Computed values

Formula, Case, Method, Remark, Quadrupole coupling C_Q of ¹¹⁵In [MHz]
low-density a-InGaZnO4 (ρ = 4.75 g/cm³), "In atom (bonded to 5 O; 3.92 Å from the defect) at an O vacancy (charge 0; the missing O was bonded to 1 In, 2 Ga and 1 Zn; nearest metals Ga at 1.6 Å, In at 2.1 Å, Ga at 2.2 Å, Zn at 2.5 Å and Ga at 2.9 Å)", HSE06 on r2SCAN geometries, "such values missed their lab check, which had only other elements; a learned potential made the glass", -195